We ran ωB97X-D3(BJ) on gaseous S(OH)(OiPr) (name: hydroxo(isopropoxo)sulfur) and found that its minimum S–O distance between central atom and ligand is 1.620 Å, its longest S–O distance from the central atom to a ligand is 1.644 Å and its θ(O–S–O) is 103 °. When gaseous SO2I2⁺ (doublet, in loosely held pieces, cation of: diiododioxosulfur) is calculated with ωB97X-D3(BJ), the shortest d(S–O) is 1.425 Å and the shortest d(S–I) is 3.730 Å.